InAlB2P4 in Pmm2, No. 25, neutral In-on-Al antisite, 32-atom supercell by DFT-r2SCAN → calculated widest gap near the Fermi level 0.693 eV, calculated gap between filled and empty levels 0.693 eV
Mo3VSe5Te3 in Pm, No. 6 by r2SCAN+D3(BJ) → volume 22.3 Å³ per atom
Ge11Si in R3, neutral Ge vacancy (site 3 of 7), 48-atom cell, Si-rich by DFT-HSE06 (remark: doubtful: it includes the strain energy of another functional's geometry) → formation energy 3.37 eV
Sc2GeTe in R-3m, No. 166, neutral Sc vacancy, supercell size: 28 atoms, reference: pure elements by r2SCAN+rVV10 → formation energy 4.49 eV
(010)-oriented Ca5MgS6 surface in C2/m, No. 12, 5.9-Å-thick slab by HSE12s → calculated band gap 2.44 eV
(100)-oriented LaNi9In2 surface in P4/mbm, No. 127, 12.3-Å-thick slab by AM05 (remark: doubtful: it includes the strain energy of another functional's geometry) → surface energy 2.18 J/m²
MgTiNi in P4/nmm, (100) surface, 7.5 Å film by DFT-r2SCAN → work function 3.76 eV
BaSc2As2 in I4/mmm, No. 139 by vdW-DF-cx → density of states within about 0.2 eV of the Fermi level 1.000 states/eV per atom
Cs4Au2AsBi in Amm2, neutral As vacancy, 32-atom cell, from the pure elements by DFT-r2SCAN → formation energy 2.68 eV
Cs3PoSe in P-6, No. 174, Sb incorporated on the Po sublattice (site 2 of 2), 1/6 substitution by r2SCAN+D3(BJ) → net spin moment of the cell 1 μB, largest spin moment on one atom 0.706 μB
TlF, (010) slab, around 9 angstroms thick, outermost thallium swapped out for cesium by HSEsol → electron affinity 0.59 eV
(100)-oriented ScRhPtSn surface in I-4m2, No. 119, 4.2-Å-thick slab by DFT (LDA) → work function 3.88 eV